We ran r²SCAN on HSE06 geometries on a defect pair of titanium incorporated on the aluminum sublattice and calcium incorporated on the aluminum sublattice in wurtzite aluminum nitride (P6_3mc) (charge -1, spin 1/2, about Cs symmetry, nucleus: Al with 4 N at 1.84 to 1.90 Å, 3.16 Å from the atom with the most spin, mean of 2 alike) (remark: the isotropic part lacks core polarization) and found that its isotropic ²⁷Al hyperfine coupling a is 10.5 MHz and its axial ²⁷Al hyperfine coupling b (A∥ = a + 2b) is 0.99 MHz. We ran DD-PBE0 on HSE06 geometries on a ruthenium interstitial in sapphire (aluminum oxide) (charge +3, spin 1/2, about C1 symmetry, nucleus: Al with 6 O at 1.80 to 2.12 Å, 3.49 Å from the atom with the most spin) (remark: the isotropic part lacks core polarization) and found that its isotropic ²⁷Al hyperfine coupling a is 6.78 MHz and its axial ²⁷Al hyperfine coupling b (A∥ = a + 2b) is 0.98 MHz.